Computed values

Task: estimate the r²SCAN+rVV10, averaged at 300 K result for Ba2O6SnTe (space group Fm-3m, #225).
Answer: average effective mass of holes 0.65 m_0